Calculated properties

A Ga atom (bonded to 6 O; to 5 O without the defect; 2.26 Å from the defect) at interstitial H (charge -1; as a hydroxyl; nearest metals Ga at 2.2 Å, Ga at 2.3 Å, Ga at 2.3 Å, Ga at 2.6 Å and Ga at 2.7 Å) in amorphous indium gallium oxide with an atomic In:Ga ratio of 1:5 was studied in HSE06 on r2SCAN geometries (remark: such values missed their lab check; a learned potential made the glass; metals trap two of the electrons, and in HSE06 such forms are almost never as stable as charge +1; includes a lasting rearrangement of the glass), where its quadrupole coupling C_Q of ⁷¹Ga equals 18.0 MHz.
A Ga atom (bonded to 5 O; 3.51 Å from the defect) at an O vacancy holding one H (charge +1; as H on metal; the missing O was bonded to 3 Ga; nearest metals Ga at 1.9 Å, Ga at 2.0 Å, Ga at 2.3 Å, Ga at 3.4 Å and Ga at 3.4 Å) in amorphous gallium zinc oxide with an atomic Ga:Zn ratio of 5:1 was studied in LAK on r2SCAN geometries (remark: such values missed their lab check; a learned potential made the glass), where its quadrupole coupling C_Q of ⁷¹Ga equals 18.8 MHz.
Within HSE06 on r2SCAN geometries, a Ga atom (bonded to 5 O and 1 H; to 5 O without the defect; 1.90 Å from the defect) at interstitial H (charge -1; as H on metal; nearest metals Ga at 1.6 Å, Ga at 1.9 Å, Ga at 2.9 Å, Ga at 3.0 Å and Ga at 3.4 Å) in amorphous-phase Ga₂O₃ (remark: such values missed their lab check; a learned potential made the glass; usually not the lowest form at this charge; includes a lasting rearrangement of the glass) is found to have a quadrupole coupling C_Q of ⁷¹Ga of -20.8 MHz.